Calculated properties

* triclinic NbNS4 (P-1): r²SCAN+rVV10 density 2.92 g/cm3, cohesive energy Ec 4.59 eV/atom
* hexagonal Hf-Mn-Fe compound Hf2Mn3Fe (P6_3/mmc): r2SCAN meta-GGA density 10.43 g/cm3, E_compound − E_competing phases 69 meV atom⁻¹, cohesive energy Ec 4.65 eV/atom, DOS at the Fermi level 0.69 per eV per atom
* triclinic Cs3NiO2(O2)2 (P-1): r²SCAN+U density 4.05 g/cm3, E_compound − E_competing phases 4 meV atom⁻¹
* monoclinic calcium chromium ruthenium oxide Ca2CrRuO6 (P2_1/m): r2SCAN meta-GGA density 4.97 g/cm3, E_compound − E_competing phases 21 meV atom⁻¹, cohesive energy Ec 5.51 eV/atom
* triclinic Rb2Li2GeO4 (P-1): r2SCAN meta-GGA density 3.96 g/cm3, E_compound − E_competing phases -29 meV atom⁻¹, cohesive energy Ec 4.20 eV/atom
* orthorhombic IrTe2I (Pca2_1): r²SCAN+rVV10 density 8.67 g/cm3, E_compound − E_competing phases -67 meV atom⁻¹, cohesive energy Ec 3.86 eV/atom
* triclinic Si4H9Cl5 (P1): r²SCAN+D4 density 1.50 g/cm3, E_compound − E_competing phases 123 meV atom⁻¹
* monoclinic lanthanum orthoantimonate (C2/c): r2SCAN meta-GGA density 6.43 g/cm3, E_compound − E_competing phases 43 meV atom⁻¹, cohesive energy Ec 5.51 eV/atom
* MnNi3Ge (P4/nmm): DFT (PBE) density 7.83 g/cm3, E_compound − E_competing phases 106 meV atom⁻¹, cohesive energy Ec 4.52 eV/atom, DOS at the Fermi level 0.41 per eV per atom
* half-Heusler lanthanum platinum bismuthide (F-43m): r²SCAN+rVV10 density 10.96 g/cm3, E_compound − E_competing phases -56 meV atom⁻¹, cohesive energy Ec 5.45 eV/atom, DOS at the Fermi level 0.00 per eV per atom
* monoclinic sodium vanadium oxide NaV4O10 (P2_1/c): r²SCAN+U density 4.01 g/cm3, E_compound − E_competing phases 28 meV atom⁻¹
* orthorhombic manganese rhenium bromide MnReBr6 (Imm2): r²SCAN+U+rVV10 density 5.20 g/cm3, E_compound − E_competing phases 26 meV atom⁻¹
* tetragonal yttrium scandium hydride Y2ScH6 (I4/mmm): r2SCAN meta-GGA density 3.90 g/cm3, E_compound − E_competing phases 17 meV atom⁻¹, cohesive energy Ec 3.69 eV/atom, DOS at the Fermi level 0.23 per eV per atom
* tetragonal Mn-Au-Al compound Mn2Au2Al (I4/mmm): r2SCAN meta-GGA density 11.16 g/cm3, E_compound − E_competing phases 73 meV atom⁻¹, cohesive energy Ec 3.69 eV/atom, DOS at the Fermi level 0.27 per eV per atom
* Cs3CuI2F3 (P-1): r2SCAN meta-GGA density 4.10 g/cm3, E_compound − E_competing phases 47 meV atom⁻¹, cohesive energy Ec 3.28 eV/atom
* cubic Eu-Pb compound Eu3Pb (Pm-3m): r2SCAN meta-GGA density 8.34 g/cm3, E_compound − E_competing phases 34 meV atom⁻¹, cohesive energy Ec 2.82 eV/atom, DOS at the Fermi level 0.60 per eV per atom